First-principles data

Au₂AgCoIn₂ [P4̄m2] was studied in r²SCAN (remark: not the ground state), where its lowest optical-branch frequency at the BZ center (negative for an imaginary mode) equals 55.61 cm⁻¹.

PbSiGe2 [C2/m] (+2% uniaxial strain along [010]) was studied in PET-OMat-S (machine-learned potential), where its lowest optical-branch frequency at the BZ center (negative for an imaginary mode) equals 28.87 cm⁻¹.

InSiTe₃ [P3̄1m] was studied in rVV10, where its lowest optical-branch frequency at the BZ center (negative for an imaginary mode) equals 26.09 cm⁻¹.

PdCoO₂ delafossite (ε_biax = +1.6% in the (101̄0) plane, all other strains zero) was studied in r²SCAN, where its lowest optical-branch frequency at the BZ center (negative for an imaginary mode) equals 158.0 cm⁻¹.

Within r²SCAN, Ti₃GeO₈ [P4̄m2] is found to have a lowest optical-branch frequency at the BZ center (negative for an imaginary mode) of 72.47 cm⁻¹, an average lattice thermal conductivity at 300 K of 10.14 W/m·K, a lattice thermal conductivity perpendicular to the c axis at 300 K of 12.50 W/m·K, a phonon thermal conductivity along the c-axis at 300 K of 5.434 W/m·K and a κl,avg (300 K, no isotope scattering) of 10.21 W/m·K.

Within BEEF-vdW, Ir2GaAl [P4/mmm] is found to have a lowest optical-branch frequency at the BZ center (negative for an imaginary mode) of 82.23 cm⁻¹.

Nb2Ti3Ir [R-3m] (on the lattice of Zr2Ti3Ir) was studied in r²SCAN, where its lowest optical-branch frequency at the BZ center (negative for an imaginary mode) equals 64.12 cm⁻¹.

Na₃CdH₅ [I4/mcm] was studied in MACE-MPA-0 (machine-learned potential), where its lowest optical-branch frequency at the BZ center (negative for an imaginary mode) equals -247.4 cm⁻¹.

Within optB88-vdW, AgGa₃As₂S₂ [P4̄m2] (cell parameters taken from AgGa₃As₂Se₂) is found to have a lowest optical-branch frequency at the BZ center (negative for an imaginary mode) of -94.59 cm⁻¹.

Within r²SCAN, ScAgGa [P6̄m2] (+1.5% strain applied along the [11̄00] axis) is found to have a lowest optical-branch frequency at the BZ center (negative for an imaginary mode) of 95.54 cm⁻¹.

Within GGA-PBEsol, CN [Pnnm] (-1.5% (010) biaxial strain) is found to have a lowest optical-branch frequency at the BZ center (negative for an imaginary mode) of 317.0 cm⁻¹.

Within HSE, In₂C₃N₆ [C2/m] (+1.5% strain applied along the [100] axis) is found to have a lowest optical-branch frequency at the BZ center (negative for an imaginary mode) of -45.12 cm⁻¹.